First-principles data

compound	case	theory	remark	gain in potential energy (at 174 fs) [eV]	gain in potential energy (at 258.2 fs) [eV]
initially bare TiN(100), after 2.8 exchanges per nm² of N for 3 Cl	one impact of a neutral 25 eV Ar atom, incident along the normal, aimed at a point 0.1 Å from the highest Ti atom, on a line that passes 0.10 Å from Ti at the top and 0.09 Å from N 1.9 Å below the top, slab at 0 K, depths below the host's highest atom, negative above it	r2SCAN molecular dynamics	one trajectory, not a mean	9.20	9.87